| Formula | Space group | Method | Result |
|---|---|---|---|
| PtNiGeSi | Pmn21 | PET-OMat-S (machine-learned potential) | bulk modulus B 149 GPa |
| monoclinic Ga3In3As2P4 | Cm, No. 8 | GFN1-xTB (tight binding) | G_Hill 28.56 GPa; polycrystalline Young's modulus (Hill) 75.01 GPa; ω_max(Γ) of the simulation cell 359.6 cm^-1 |